Calculated properties

Formula & System & Method & Remark & Result \\
\hline
interstitial H near the interface of amorphous HfO2 on amorphous In3GaZn2O8 & 3.6 Å into the amorphous In3GaZn2O8 from interface 2, bonded to 1 O at charge +1, bonded to 1 Ga + 1 In at charge -1 & TASK & one site in one model; one charge is only metastable; the glass itself may hold the carrier; its depth differs with its charge; the same calculation in HSE06 missed its lab check & (+1/-1) charge transition level above the a-In3GaZn2O8 VBM 2.53 eV \\
substitutional tin (Sn_In) with additional hydrogen near the a-Al2O3/a-In3GaZn2O8 heterointerface & 0.0 angstroms inside the Al2O3 (amorphous) from interface 1 & HISS & one site in one model; one charge is only metastable; the glass itself may hold the carrier; the same calculation in HSE06 missed its lab check & (+2/+1) charge transition level above the a-In3GaZn2O8 VBM 3.99 eV; (+2/0) charge transition level above the a-In3GaZn2O8 VBM 3.46 eV \\